Calculated properties

Within G0W0@ωB97X-D3(BJ)//ωB97X-D3(BJ), gaseous [CuH]2 (name: copper monohydride dimer) (remark: not checked against measurements) is found to have a binding energy of occupied level 7 (counted from the highest, with levels of like energy grouped) of 13.7 eV.